Compound	Symmetry	Case	Method	Remark	Binding energy to the dislocation in charge state -1 (positive = attractive) [eV]
elemental silicon	Fd3̄m	Al_Si at the extrinsic Frank partial, Burgers vector 1/3⟨111⟩, line along ⟨110⟩, fault plane (111), core structure: 5/7 ring, with every atom fourfold, one defect per 15.4 Å of line	r2SCAN meta-GGA	this method missed its lab check	0.68